optB86b-vdW+U gives MnGa2PO8 [Cmmm] a density of states within about 0.4 eV of the Fermi level of 0.414 states/eV per atom, a spin polarisation near the Fermi level of 31.68 % and a largest spin moment on one atom of 2.982 μB.
rSCAN gives Au2ZnIn3 [Pn-3m] (on the lattice of Au2Al3Zn) (remark: doubtful) a density of states within about 0.4 eV of the Fermi level of 0.313 states/eV per atom.